Calculated properties

When hexagonal barium aluminum germanide (Ba<sub>3</sub>Al<sub>2</sub>Ge<sub>3</sub>) [No. 189] is calculated with DFT (r2SCAN), the V<sub>zz</sub>(Al) is 3.16 10²¹ V/m², the field-gradient asymmetry (V<sub>xx</sub> − V<sub>yy</sub>)/V<sub>zz</sub> at the Al nucleus is 0.00 and the ²⁷Al quadrupolar coupling constant is 11.20 MHz.